Crystal, Symmetry, Case, Theory, Remark, "ΔE without ZPE vs. the lowest-energy r2SCAN site (S next to 5 Ti and 4 Si, host Si off-lattice) [eV]"
titanium disilicide (TiSi2), Fddd, "S interstitial defect, other low-energy position, S in place of a host Si pushed off-site, S neighbors Ti ×5 and Si ×6, S offset 0.04 Å from the nearest regular Si lattice site", r2SCAN, "not checked against measurements; the lowest interstitial has a host atom off its site, which may take a high barrier to reach", 0.08